At the DFT-PBEsol level, Rh(111) with 25% of its top-layer atoms replaced by W (remark: the added element's arrangement is assumed) shows a d-band centre of top-layer Rh with respect to EF of -1.93 eV and a d-band centre of top-layer W with respect to EF of -0.55 eV.